Simulation summary

SOGGA11 gives WVTiTaS8 [P2/m, #10] a N(E) within ~0.4 eV of EF of 0.558 states/eV per atom, a spin polarisation near the Fermi level of 12.70 % and a largest single-site spin moment (m_max) of 0.921 Bohr magnetons.
hybrid DFT (HSE06) gives Pt2GeSn [Fdd2] (remark: doubtful: it includes the strain energy of another functional's geometry) a configurational energy (Pmmn ordering taken as zero) of 9.923 meV/atom.
PET-OMat-S (machine-learned potential) gives HfMnSb2 [P-3m1, #164] a lowest ω_opt(Γ) (< 0 if imaginary) of 128.5 cm-1.
HSEsol+SOC predicts that W2ZnC [R-3m] has a cell volume per atom of 12.8 Å³/atom.